DFT results

compound; symmetry; case; functional; remark; result; measured
HfZrRu2Sb2; P-4m2; -1.2% uniaxial strain along [110]; DFT (PBEsol); without LO-TO splitting; highest zone-center phonon frequency 204 cm⁻¹; -
Sc2S3; R-3c; +1.6% biaxial strain in the (11-20) plane; DFT (PBEsol); -; "lowest optical phonon at the zone centre (negative if imaginary) 108.8 cm⁻¹; mean electronic relative permittivity 8.767; long-wavelength refractive index (mean over directions) 2.961"; -
KLuO2; #194; -; DFT-LDA; -; static dielectric constant 14; -
Cs2Rb2NaAg3S4; #42; lattice fixed to that of Cs2Rb2K3NaS4; DFT (PBEsol); without LO-TO splitting; highest zone-center phonon frequency 192 cm⁻¹; -
Ni3ZnAl2; #123; -; DFT (PBEsol); -; calculated band gap 0.0 eV; -
InGa2BP4; #160; -; r²SCAN-L; doubtful: it includes the strain energy of another functional's geometry; formation energy -0.2 eV per atom; -
In4AlP5; #44; lattice fixed to that of In4AlAs5; DFT (r2SCAN); -; "mean distance to the nearest neighbour 2.562 Å; mean distance from the P site to its 4 nearest neighbours 2.607 Å"; -
rhombohedral KNbO3; R3m; +4.5% shear strain between [11-20] and [1-100]; DFT (r2SCAN); -; "lowest optical phonon at the zone centre (negative if imaginary) 141.4 cm⁻¹; mean electronic relative permittivity 4.886; long-wavelength refractive index (mean over directions) 2.210"; unstrained KNbO3 (Amm2): electronic permittivity 4.69, refractive index 2.3
Ga2AlB2N5; R3m; -; vdW-DF-cx; -; mean electron effective mass 0.41 electron masses; -
Sr2SF2; #139; -; DFT (r2SCAN); -; volume 19 Å³ per atom; -
LaNi2As2; #139; under biaxial strain of +0.75% in the (001) plane; PET-MAD-S 1.6 (machine-learned potential); -; "energy relative to the unstrained cell 0.803 meV/atom; mean in-plane stress, positive in tension 0.989 GPa"; -
Hg6S2Te3Se; P1; -; DFT (r2SCAN); -; "density 7.694 g/cm³; mean distance to the nearest neighbour 2.647 Å; lattice constant a 7.291 Å; lattice constant b 7.674 Å; lattice constant c 7.687 Å; mean distance from Se to its 4 nearest neighbours 2.700 Å"; -
GeSiO4; #65; -; PET-OMAD-S (machine-learned potential); without LO-TO splitting; highest zone-center phonon frequency 862 cm⁻¹; -
CuSc2O; #160; under biaxial strain of +1.5% in the (0001) plane; DFT (PBEsol); -; lowest optical phonon at the zone centre (negative if imaginary) 140.4 cm⁻¹; -
Al3BNP3; #8; -; DFT (PBEsol); -; bulk modulus 106 GPa; -
KAgTe; #187; -; DFT (r2SCAN); without LO-TO splitting; highest zone-center phonon frequency 139 cm⁻¹; -
barium metaniobate; #12; -; hybrid DFT (HSE06); -; lowest optical phonon at the zone centre (negative if imaginary) 86.69 cm⁻¹; -
bismuth oxysulfide; #58; -; MACE-MPA-0 (machine-learned potential); -; volume 18 Å³ per atom; -
β-gallium(II) sulfide; #194; +1% uniaxial strain parallel to [11-20]; optB88-vdW; -; calculated band gap 1.2 eV; unstrained GaS (P63/mmc): band gap 2.5 eV
VW2S4; #12; -; r²SCAN+D3(BJ); -; formation energy -0.9 eV per atom; -
AlB2-type HfB2; P6/mmm; -; hybrid DFT (HSE06); without LO-TO splitting; highest zone-center phonon frequency 830 cm⁻¹; -
TiW2Pt2Al3; P4mm; -; r²SCAN-L; -; density of states within about 0.2 eV of the Fermi level 0.464 states/eV per atom; -
LaPt4Pd; #216; -; DFT (PBEsol); -; "Drude plasma energy (mean over directions) 3.866 eV; resistivity times mean free path, ρλ (mean over directions) 17.43 10⁻¹⁶ Ω m²; Poisson's ratio (Hill average) 0.325; longitudinal speed of sound in a polycrystal 4.268 km/s; transverse speed of sound in a polycrystal 2.175 km/s; elastic Debye temperature 278.0 K"; -
Nb6CN5; Amm2; -; N12; -; density of states within about 0.4 eV of the Fermi level 0.127 states/eV per atom; -
Ga3Al2N4P; #8; -; DFT (PBEsol); -; lowest optical phonon at the zone centre (negative if imaginary) 101.2 cm⁻¹; -
CsRbHgTe; #216; -; SevenNet-0+D3(BJ) (machine-learned potential); -; lowest optical phonon at the zone centre (negative if imaginary) 32.86 cm⁻¹; -
LuIr2Al3; #191; -; DFT-LDA; -; formation energy -0.8 eV per atom; -
Al2Se2ClBr; #8; -; HISS+SOC; -; calculated band gap 4.7 eV; -
BaScSe2; R-3m; -; hybrid DFT (HSE06); -; elastic Debye temperature 287.7 K; -
InGa2N2Sb; #8; -; MACE-MPA-0 (machine-learned potential); -; bulk modulus 43 GPa; -
CdSnF6; P312; on the lattice of MgSnF6; r²SCAN+D3(BJ); -; "lowest optical phonon at the zone centre (negative if imaginary) 36.64 cm⁻¹; mean electronic relative permittivity 2.401; long-wavelength refractive index (mean over directions) 1.550; birefringence (extraordinary less ordinary index) 0.005"; -
MnPt5; #65; under biaxial strain of +1% in the (010) plane; SCAN+rVV10; -; "density of states within about 0.2 eV of the Fermi level 0.773 states/eV per atom; spin polarisation near the Fermi level 19.86 %; largest spin moment on one atom 4.106 μB"; -